DFT results

ZrVCSi (R3m) | PET-OMat-S (machine-learned potential) | volume: 13.9 Å³/atom
In2SeS (R3m) | PET-OMat-S+D3(BJ) (machine-learned potential) | shear modulus (Hill average): 14.56 GPa | Young's modulus (Hill average): 37.47 GPa | elastic constant C11: 73.74 GPa | elastic constant C12: 22.56 GPa | elastic constant C13: 13.38 GPa | elastic constant C33: 36.19 GPa
trigonal AgAlNF (P3m1) | LDA | density of states within about 0.2 eV of the Fermi level: 0.467 states/eV per atom | mean Fermi velocity: 3.214 10⁵ m/s
InGaSeTe (P-6m2) | PBE+D3(BJ) | lattice constant a: 4.047 Å | lattice constant c: 16.68 Å | density: 5.490 g/cm³ | mean distance to the nearest neighbour: 2.646 Å | shortest distance from Se to its first shell of neighbours: 2.561 Å | longest distance from Se to its first shell of neighbours: 2.561 Å
CsCl-type rhodium aluminide | rSCAN | volume: 13.3 Å³/atom
RbAgI2 (P-3m1) | PBE+D3(BJ) | lowest optical phonon at the zone centre (negative if imaginary): 47.07 cm⁻¹
ZrO2 (P42/nmc), at 1.5 GPa | LDA | lowest optical phonon at the zone centre (negative if imaginary): 145.7 cm⁻¹ | mean electronic relative permittivity: 5.605 | long-wavelength refractive index (mean over directions): 2.367 | birefringence (extraordinary less ordinary index): -0.104; vs measured: ZrO2 (baddeleyite, P21/c) at ambient pressure: size of the birefringence = 0.07 (single crystal, at 589 nm); ZrO2 (tetragonal, P42/nmc): refractive index = 2.05 (film, visible region, approximate); ZrO2 (tetragonal, P42/nmc) at ambient pressure: electronic permittivity = 4.9 (orientation average)
Zn2SSe (P3m1), +2.25% biaxial strain in the (0001) plane, other dimensions held | Stillinger-Weber (force field) | energy relative to the unstrained cell: 11.88 meV/atom | mean in-plane stress, positive in tension: 3.786 GPa
Sc2Ge2Te5 (P-3m1), +3% uniaxial strain along [1-100], other dimensions held | PBEsol0 | calculated smallest direct gap: 1.610 eV
CsCl-type CoFe | r²SCAN | net moment: 2.41 μB/atom; vs measured: saturation moment per atom = 2.4 μB (nearly complete atomic order)
SnGeBi4Se4Te4, sheet | HSE06@PBE (remark: doubtful: the step to a band edge, which was taken from another method's bands, may not hold here) | electron affinity: 4.61 eV
orthorhombic Cs2MnO2 (Ibam) | r²SCAN | largest spin moment on one atom: 4.290 μB
Pb2SbVO6 (Amm2), on the lattice of Pb2SbTaO6 | AM05 (remark: doubtful: the gap is so narrow that the bands may be crossed or inverted) | calculated band gap: 0.12 eV
InGaP2 (P3m1), +1.8% shear strain between [1-100] and [11-20] | PBEsol | mean distance to the nearest neighbour: 2.402 Å | shortest distance from In to its first shell of neighbours: 2.490 Å | longest distance from In to its first shell of neighbours: 2.544 Å
calcium hydride bromide, isolated sheet | PBE0@PBE | calculated band gap: 6.23 eV
orthorhombic W2GeSi3 (Amm2), +3% biaxial strain in (100), no Poisson relaxation | r²SCAN | density of states within about 0.2 eV of the Fermi level: 0.112 states/eV per atom